First-principles data

With SG4, we obtain for a film, in (001) orientation, of LaRuSn (~10 Å thick, indexed on the ordered crystal's axes, outermost La replaced by Ce) a work function Φ of 2.81 eV.